Computed values

We ran harmonic transition-state theory on rev-vdW-DF2 on the AlCl3* → AlCl2* + Cl* step on Al-terminated Al3Ti(110) at a CH3CH(CH3)O precoverage of 3.6 nm⁻² (1.4 nm² surface supercell) (remark: this method missed its lab check on clean surfaces' barriers; the layer rearranges into a higher form than its reference, and a lower one may exist; no saddle was found on the path; may be too fast, as any rise to the separated fragments isn't counted) and found that its log10 of the reactive sticking coefficient at 300 °C, neglecting site blocking by the layer is 0.0.
When the reaction Rh(EtCp)(cod)* → Rh(cyclo[CH2CH2CHCHCH2CHCHCH])(EtCp)* + H* on Rh(211) precovered with 7.9 O per nm² (1.78 nm² cell, cod: 1,5-cyclooctadiene) is calculated with harmonic transition-state theory on RPBE//rev-vdW-DF2 (remark: the layer rearranges into a higher form than its reference, and a lower one may exist; may be too fast, as any rise to the separated fragments isn't counted), the log10 of the reactive sticking coefficient at 300 °C, neglecting site blocking by the layer is -30.2.
We ran harmonic transition-state theory on RPBE//rev-vdW-DF2 on the Cu(acac)2* → Cu(CH3C(O)CHC(CH2)O)(acac)* + H* step on Al-terminated θ-CuAl2(001) with 1.6 CH3CH(CH2)CH3 per 100 Å² preadsorbed (1.83 nm² cell, acac: acetylacetonate) (remark: the surface itself rearranges; counts from the reactant's rearranged layer; may be too fast, as any rise to the separated fragments isn't counted) and found that its log10 of the reactive sticking coefficient at 300 °C, neglecting site blocking by the layer is -0.1.
We ran harmonic transition-state theory on optB88-vdW//rev-vdW-DF2 on dissociation of adsorbed SiH2Cl2 into SiHCl2* and H* on Si-terminated WSi2(112) (tetragonal phase) bearing 9.6 CO per nm² (1.24 nm² surface supercell) (remark: the same calculation in rev-vdW-DF2 missed its lab check on clean surfaces' barriers; the layer has a lower arrangement that the search missed; the surface itself rearranges; counts from the reactant's rearranged layer; the top may be too high, as its layer is in a higher form than the reactant's; the search may have missed a lower arrangement of the layer; may include a further rebuilding of the surface; the layer is metastable; only an estimate, as no saddle converged) and found that its log10 of the reactive sticking coefficient at 300 °C, neglecting site blocking by the layer is -18.8.
When the reaction Ru(dmpd)2* → Ru(dmpd)* + dmpd* on Ru(0001) precovered with 1.3 dmpd per nm² (1.59 nm² cell, dmpd: 2,4-dimethylpentadienyl) is calculated with harmonic transition-state theory on optB88-vdW//rev-vdW-DF2 (remark: the same calculation in rev-vdW-DF2 missed its lab check on clean surfaces' barriers; any barrier to entering the layer is left out; the saddle is mainly another motion than the bond's breaking; may be too fast, as any rise to the separated fragments isn't counted), the log10 of the reactive sticking coefficient at 300 °C, neglecting site blocking by the layer is -3.3.
When the reaction H2O2* → 2 OH* on Ir(111) precovered with 2.9 PF3 per nm² (1.03 nm² cell) is calculated with harmonic transition-state theory on optB88-vdW//rev-vdW-DF2 (remark: the same calculation in rev-vdW-DF2 missed its lab check on clean surfaces' barriers; any barrier to entering the layer is left out), the log10 of the reactive sticking coefficient at 300 °C, neglecting site blocking by the layer is 0.0.
We ran harmonic transition-state theory on RPBE//rev-vdW-DF2 on the reaction Ru(C6H6)(chd)* → Ru(cyclo[CCHCHCHCHCH])(chd)* + H* on Al/Ru-terminated RuAl(110) (chd: 1,3-cyclohexadiene) and found that its log₁₀ of the surface reaction probability per collision from the gas phase at 300 °C is -11.1.
When the elementary step AlCl3* → AlCl2* + Cl* on NiAl(110) (Al/Ni termination) precovered with 3.0 ethylcyclopentadienyl (EtCp) per nm² (1.64 nm² surface supercell) is calculated with harmonic transition-state theory on RPBE//rev-vdW-DF2 (remark: any barrier to entering the layer is left out; may be too fast, as any rise to the separated fragments isn't counted), the log10 of the reactive sticking coefficient at 300 °C, neglecting site blocking by the layer is -6.4.
When the surface reaction CoH(PF3)4(ads) → Co(PF3)4(ads) + H(ads) on Co/Si-terminated CoSi(100) initially covered with 3.8 I adatoms per nm² (1.56 nm² surface supercell) is calculated with harmonic transition-state theory on r2SCAN+rVV10//rev-vdW-DF2 (remark: the same calculation in rev-vdW-DF2 missed its lab check on clean surfaces' barriers; the search may have missed a lower arrangement of the layer; any barrier to entering the layer is left out; the slab's lower magnetic state isn't used; may be too fast, as any rise to the separated fragments isn't counted), the log10 of the reactive sticking coefficient at 300 °C, neglecting site blocking by the layer is -4.4.
When N2H4(ad) → 2 NH2(ad) on Mo(321) (NH precoverage: 12.6 nm⁻²) (1.11 nm² surface supercell) is calculated with harmonic transition-state theory on rev-vdW-DF2 (remark: this method missed its lab check on clean surfaces' barriers; the barrier may be too high, as the path starts above the reactants' lowest state; any barrier to entering the layer is left out), the log10 of the reactive sticking coefficient at 300 °C, neglecting site blocking by the layer is 0.0.
We ran harmonic transition-state theory on optB88-vdW//rev-vdW-DF2 on the reaction Al(C2H5)3* → Al(C2H5)2* + C2H5* on Al/Rh-terminated RhAl(110) precovered with 4.0 C2H5 per nm² (1.01 nm² surface supercell) (remark: the same calculation in rev-vdW-DF2 missed its lab check on clean surfaces' barriers; the barrier may be too high, as the path starts above the reactants' lowest state; the layer rearranges into a higher form than its reference, and a lower one may exist; the saddle is mainly another motion than the bond's breaking; may be too fast, as any rise to the separated fragments isn't counted) and found that its log10 of the reactive sticking coefficient at 300 °C, neglecting site blocking by the layer is -5.3.
We ran harmonic transition-state theory on rev-vdW-DF2 on the reaction SiH3CH3* → SiH2CH3* + H* on Si-terminated PtSi(011) (axes b < a < c) precovered with 4.4 PF3 per nm² (1.58 nm² surface supercell) (remark: this method missed its lab check on clean surfaces' barriers; the layer has a lower arrangement that the search missed; counts from the reactant's rearranged layer; the search may have missed a lower arrangement of the layer; any barrier to entering the layer is left out) and found that its log10 of the reactive sticking coefficient at 300 °C, neglecting site blocking by the layer is -6.4.
We ran harmonic transition-state theory on r2SCAN+rVV10//rev-vdW-DF2 on the SiH3N(CH3)2* → SiH2N(CH3)2* + H* step on Ni/Si-terminated NiSi(111) carrying 0.6 preadsorbed 1,4-diisopropyl-1,4-diazabutadiene (iPr-dad) ligands per nm² (1.54 nm² cell, iPr-dad: 1,4-diisopropyl-1,4-diazabutadiene) (remark: the same calculation in rev-vdW-DF2 missed its lab check on clean surfaces' barriers; may be too fast, as any rise to the separated fragments isn't counted) and found that its log10 of the reactive sticking coefficient at 300 °C, neglecting site blocking by the layer is 0.0.
When HCl* dissociation to Cl* + H* on Cl-precovered (5.2 nm⁻²) Si-terminated NbSi2(10-12) (1.53 nm² surface supercell) is calculated with harmonic transition-state theory on rev-vdW-DF2 (remark: this method missed its lab check on clean surfaces' barriers; any barrier to entering the layer is left out), the log10 of the reactive sticking coefficient at 300 °C, neglecting site blocking by the layer is -1.4.
We ran harmonic transition-state theory on RPBE//rev-vdW-DF2 on the reaction Ti(CH3)Cl3* → Ti(CH2)Cl3* + H* on Al-terminated γ-TiAl(110) precovered with 8.8 Cl per nm² (1.37 nm² surface supercell) (remark: the layer has a lower arrangement that the search missed; the surface itself rearranges; counts from the reactant's rearranged layer; the search may have missed a lower arrangement of the layer; may include a further rebuilding of the surface; the layer is metastable; may be too fast, as any rise to the separated fragments isn't counted) and found that its log10 of the reactive sticking coefficient at 300 °C, neglecting site blocking by the layer is -24.7.
When the reaction ScCp2Cl* → Sc(cyclo[CCHCHCHCH])CpCl* + H* on Al/Sc-terminated Al3Sc(111) precovered with 10.3 H per nm² (2.03 nm² surface supercell) is calculated with harmonic transition-state theory on r2SCAN+rVV10//rev-vdW-DF2 (remark: the same calculation in rev-vdW-DF2 missed its lab check on clean surfaces' barriers; any barrier to entering the layer is left out; may be too fast, as any rise to the separated fragments isn't counted), the log10 of the reactive sticking coefficient at 300 °C, neglecting site blocking by the layer is -5.8.
When the reaction Ti(N(CH3)2)3(Cp)* → Ti(N(CH3)2)3* + (Cp)* on Si-terminated C54-TiSi2(111) precovered with 3.3 N(CH3)2 per nm² (1.82 nm² surface supercell) is calculated with harmonic transition-state theory on RPBE//rev-vdW-DF2 (remark: may be too fast, as any rise to the separated fragments isn't counted), the log10 of the reactive sticking coefficient at 300 °C, neglecting site blocking by the layer is -45.0.
When the reaction Sc(Me-amd)Cp2* → Sc(CH3NC(CH3)NCH2)Cp2* + H* on Sc/Si-terminated ScSi(010) (axes c < a < b) (Me-amd: N,N'-dimethylacetamidinate) is calculated with harmonic transition-state theory on RPBE//rev-vdW-DF2 (remark: further bonds break past the saddle), the log₁₀ of the surface reaction probability per collision from the gas phase at 300 °C is -17.7.
When the SiHCl3* → SiCl3* + H* step on Si-terminated NiSi2(111) at a CO precoverage of 7.8 nm⁻² (1.15 nm² surface supercell) is calculated with harmonic transition-state theory on RPBE//rev-vdW-DF2 (remark: the layer has a lower arrangement that the search missed; counts from the reactant's rearranged layer; the top may be too high, as its layer is in a higher form than the reactant's; the layer is metastable; only an estimate, as no saddle converged; may be too fast, as any rise to the separated fragments isn't counted), the log10 of the reactive sticking coefficient at 300 °C, neglecting site blocking by the layer is -15.1.
When the reaction Co(acac)2* → Co(acac)* + acac* on Al/Co-terminated CoAl(110) (acac: acetylacetonate) is calculated with harmonic transition-state theory on rev-vdW-DF2 (remark: this method missed its lab check on barriers), the log₁₀ of the surface reaction probability per collision from the gas phase at 300 °C is 0.0.
When the reaction SiH2I2* → SiHI2* + H* on Si-terminated CoSi2(111) precovered with 3.4 (EtCp) per nm² (1.49 nm² cell) is calculated with harmonic transition-state theory on RPBE//rev-vdW-DF2 (remark: the layer has a lower arrangement that the search missed; the barrier may be too low, as DFT didn't follow the whole path), the log10 of the reactive sticking coefficient at 300 °C, neglecting site blocking by the layer is -26.6.
We ran harmonic transition-state theory on RPBE//rev-vdW-DF2 on the reaction SiH2I2* → SiHI2* + H* on Si-terminated TaSi2(10-12) precovered with 15.7 F per nm² (1.53 nm² cell) (remark: the layer has a lower arrangement that the search missed; the surface itself rearranges; the layer rearranges into a lower form than its reference; the search may have missed a lower arrangement of the layer; may include a further rebuilding of the surface) and found that its log10 of the reactive sticking coefficient at 300 °C, neglecting site blocking by the layer is -21.1.
When the reaction Si2H6* → SiH3SiH2* + H* on Ni-terminated δ-Ni2Si(100) (axes b < a < c) precovered with 5.7 CO per nm² (1.05 nm² cell) is calculated with harmonic transition-state theory on r2SCAN+rVV10//rev-vdW-DF2 (remark: the same calculation in rev-vdW-DF2 missed its lab check on clean surfaces' barriers), the log10 of the reactive sticking coefficient at 300 °C, neglecting site blocking by the layer is 0.0.
We ran harmonic transition-state theory on rev-vdW-DF2 on SiI3N(CH3)2(ads) → N(CH3)2(ads) + SiI3(ads) on HfSi(210) (Si termination, cell axes b < c < a) (remark: this method missed its lab check on barriers; it probably has a faster way to split; only an estimate, as no saddle converged) and found that its log₁₀ of the surface reaction probability per collision from the gas phase at 300 °C is 0.0.